PdSnTh [F-43m] by DFT (r2SCAN) -> min. optical phonon freq. at Γ (imag. as negative) 126.5 cm^-1
NbO5W [I4mm] by SevenNet-l3i5 (machine-learned potential) -> min. optical phonon freq. at Γ (imag. as negative) -209.9 cm^-1
TaNb3C3 [R3m] by MACE-MPA-0 (machine-learned potential) -> min. optical phonon freq. at Γ (imag. as negative) 68.89 cm^-1
AlMoRu2 [Fm-3m], pressurized to 6 GPa by PET-OMat-S (machine-learned potential) -> min. optical phonon freq. at Γ (imag. as negative) 186.9 cm^-1
InN3Sc2 [I4/mmm], under uniaxial strain of -2.25% in the [001] direction by DFT-LDA -> min. optical phonon freq. at Γ (imag. as negative) 130.2 cm^-1
FeSe, sheet, +3% biaxial strain in its plane by DFT (PBE) (remark: doubtful) -> min. optical phonon freq. at Γ (imag. as negative) 147.0 cm^-1
2H-MoTe2 by r²SCAN+rVV10 -> min. optical phonon freq. at Γ (imag. as negative) 23.59 cm^-1
Se2Sn, two-dimensional crystal by CHGNet 0.3.0 (machine-learned potential) -> min. optical phonon freq. at Γ (imag. as negative) -36.07 cm^-1
AgCuRu [I4mm] by PET-OMAD-S (machine-learned potential) -> min. optical phonon freq. at Γ (imag. as negative) 110.4 cm^-1
phenacite-type Ge3N4 by DFT (PBE) -> min. optical phonon freq. at Γ (imag. as negative) 106.1 cm^-1
AsPSnZn [P3m1] by DFT-LDA -> min. optical phonon freq. at Γ (imag. as negative) 50.80 cm^-1
Mo3S4Se2, two-dimensional crystal, ε_biax = -1% in plane by DFT-LDA -> min. optical phonon freq. at Γ (imag. as negative) 116.5 cm^-1
Mg2O3Zn [I4/mmm], under uniaxial strain of +1.6% in the [100] direction, other dimensions fixed by SevenNet-0 (machine-learned potential) -> min. optical phonon freq. at Γ (imag. as negative) 147.5 cm^-1
O6SnSr2Zr [C2/m] by rigid-ion Morse (force field) -> min. optical phonon freq. at Γ (imag. as negative) 45.57 cm^-1
Heusler Co2FeIn [Fm-3m], pressurized to 9 GPa by DFT (PBEsol) -> min. optical phonon freq. at Γ (imag. as negative) 199.2 cm^-1
CsNaO6Ta2 [P4/mmm] by SevenNet-l3i5+D3(BJ) (machine-learned potential) -> min. optical phonon freq. at Γ (imag. as negative) -107.6 cm^-1